SnSi3Ge4 [Pmm2], -3% biaxial strain in the (001) plane; DFT (r2SCAN); strain energy Es: 20.24 meV per atom; average in-plane stress (tensile positive): -4.793 GPa
tetragonal TaO2F [P4/mmm, No. 123], +1.5% [110] uniaxial strain; DFT (PBEsol); strain energy Es: 2.113 meV per atom; axial stress under uniaxial loading (tensile positive): 3.156 GPa
trigonal Sn2GeTe3 [P-3m1, No. 164], under biaxial strain of -1% in the (11-20) plane; PET-MAD-S 1.6 (machine-learned potential); strain energy Es: 1.516 meV per atom; average in-plane stress (tensile positive): -0.820 GPa
alpha-LiIO3, +2% (0001) biaxial strain, out-of-plane dimension fixed; DFT (PBE); strain energy Es: 2.644 meV per atom; average in-plane stress (tensile positive): 1.814 GPa
orthorhombic In5CuS4Se4 [Cmm2, No. 35], -3% [010] uniaxial strain; DFT (r2SCAN); strain energy Es: 4.153 meV per atom; axial stress under uniaxial loading (tensile positive): -1.658 GPa
monoclinic Ti3NbO8 [P2/m, No. 10], [010]–[001] shear strain: +3%; DFT (PBE); strain energy Es: 3.090 meV per atom; tangential stress: 3.005 GPa
orthorhombic ordered Cd0.25Zn0.75Se0.125S0.625Te0.25 [Cmm2, No. 35], under biaxial strain of +1% in the (001) plane; PET-OMAD-S (machine-learned potential); strain energy Es: 1.069 meV per atom; average in-plane stress (tensile positive): 0.730 GPa
monoclinic GeSiN2O [Cm, No. 8], under biaxial strain of -1% in the (001) plane; DFT (PBE); strain energy Es: 2.222 meV per atom; average in-plane stress (tensile positive): -2.710 GPa
Li4TaBiV2O12 [R3], +0.8% biaxial strain in the (0001) plane; MACE-MPA-0 (machine-learned potential); strain energy Es: 0.820 meV per atom; average in-plane stress (tensile positive): 1.529 GPa
beta-Si3N4 [P6_3/m, No. 176], +4.5% [11-20] uniaxial strain; GFN1-xTB (tight binding); strain energy Es: 16.61 meV per atom; axial stress under uniaxial loading (tensile positive): 10.68 GPa
trigonal ordered Ga0.5Al0.5N [P3m1, No. 156], under biaxial strain of +1.5% in the (0001) plane; DFT (PBE); strain energy Es: 6.316 meV per atom; average in-plane stress (tensile positive): 6.004 GPa
layered hexagonal AlN [P63/mmc], +1.5% biaxial strain in the (10-10) plane, other dimensions held; SevenNet-l3i5 (machine-learned potential); strain energy Es: 5.355 meV per atom; average in-plane stress (tensile positive): 5.593 GPa
beta-SbO2, +3% [100] uniaxial strain; DFT (PBEsol); strain energy Es: 7.525 meV per atom; axial stress under uniaxial loading (tensile positive): 6.164 GPa
trigonal ordered Ge0.625Si0.375 [P3m1, No. 156], -0.8% [1-100] uniaxial strain; Tersoff (force field); strain energy Es: 0.627 meV per atom; axial stress under uniaxial loading (tensile positive): -1.157 GPa
Sr3ZrTi2O9 [Cmmm], -2.25% biaxial strain in the (001) plane; MACE-MPA-0+D3(BJ) (machine-learned potential); strain energy Es: 16.35 meV per atom; average in-plane stress (tensile positive): -9.546 GPa
rhombohedral In2Ni4MnSc [R-3m, No. 166], under biaxial strain of +1.5% in the (0001) plane; MACE-MPA-0 (machine-learned potential); strain energy Es: 4.996 meV per atom; average in-plane stress (tensile positive): 3.532 GPa
rhombohedral ordered Mg0.5Zn0.5O [R3m, No. 160], under biaxial strain of +1.6% in the (0001) plane; DFT (PBE); strain energy Es: 4.883 meV per atom; average in-plane stress (tensile positive): 3.852 GPa
monoclinic Sn2CdO3 [C2/m, No. 12], -2.4% [010] uniaxial strain; PET-OMAD-S (machine-learned potential); strain energy Es: 4.497 meV per atom; axial stress under uniaxial loading (tensile positive): -3.436 GPa
zinc-blende GaAs [F-43m], +2% biaxial strain in the (110) plane; DFT (PBE); strain energy Es: 7.641 meV per atom; average in-plane stress (tensile positive): 2.518 GPa
cubic ordered Ta3Ge0.5Si0.5 [Pm-3, No. 200], under biaxial strain of +2% in the (001) plane; MACE-MPA-0 (machine-learned potential); strain energy Es: 15.26 meV per atom; average in-plane stress (tensile positive): 6.942 GPa
tetragonal SnSi11 [P-4m2, No. 115], under biaxial strain of +3% in the (001) plane; GFN1-xTB (tight binding); strain energy Es: 14.49 meV per atom; average in-plane stress (tensile positive): 3.277 GPa
HfZr3Se8 [P-3m1], +1.5% biaxial strain in the (0001) plane; PBE+D3(BJ); strain energy Es: 4.392 meV per atom; average in-plane stress (tensile positive): 1.919 GPa
cubic K2SiF6, -0.8% [001] uniaxial strain; DFT (PBE); strain energy Es: 0.177 meV per atom; axial stress under uniaxial loading (tensile positive): -0.187 GPa
trigonal ordered Cd0.5Zn0.5S0.5Se0.5 [P3m1, No. 156], -2.4% [0001] uniaxial strain; PET-MAD-S 1.6 (machine-learned potential); strain energy Es: 3.652 meV per atom; axial stress under uniaxial loading (tensile positive): -1.982 GPa
monoclinic ordered Hg0.2Zn0.8S0.6Se0.4 [Cm, No. 8], under biaxial strain of -2% in the (0001) plane; WC; strain energy Es: 6.325 meV per atom; average in-plane stress (tensile positive): -2.311 GPa
cubic CaB6 [Pm-3m, No. 221], -2.25% strain along [001], no Poisson relaxation; DFT (PBE); strain energy Es: 7.435 meV per atom; axial stress under uniaxial loading (tensile positive): -10.29 GPa
trigonal Se [P3_121, No. 152], under biaxial strain of -1.5% in the (0001) plane; PBE+D3(BJ); strain energy Es: 1.112 meV per atom; average in-plane stress (tensile positive): -0.503 GPa
tetragonal RuCoGeSi [P4mm, No. 99], under biaxial strain of -1% in the (110) plane; MACE-MPA-0 (machine-learned potential); strain energy Es: 3.181 meV per atom; average in-plane stress (tensile positive): -3.982 GPa
monoclinic ordered Ta0.25Nb0.75O2 [C2/m, No. 12], +2% [100] uniaxial strain; MACE-MPA-0 (machine-learned potential); strain energy Es: 2.078 meV per atom; axial stress under uniaxial loading (tensile positive): 2.840 GPa
orthorhombic ordered In0.5Ga0.5P0.75Sb0.25 [Amm2, No. 38], [001]–[010] shear strain: +3%; DFT (PBEsol); strain energy Es: 2.944 meV per atom; tangential stress: 1.270 GPa
orthorhombic Cu3Co5 [Fmm2, No. 42], under biaxial strain of -1.5% in the (010) plane; DFT (PBEsol) (remark: doubtful); strain energy Es: 6.725 meV per atom
orthorhombic ordered Sn0.5Si0.5O2 [Pmn2_1, No. 31], under biaxial strain of +0.75% in the (100) plane; DFT (PBEsol); strain energy Es: 1.155 meV per atom; average in-plane stress (tensile positive): 2.945 GPa